DFT results

ωB97M(2)//PBE0-D3(BJ) predicts that the gas-phase reaction SiCl4(thf) → SiCl4 + THF (thf: tetrahydrofuran) (remark: not checked against measurements; a ligand is only loosely held) has a bond-breaking enthalpy at 298 K of 14.9 kJ/mol.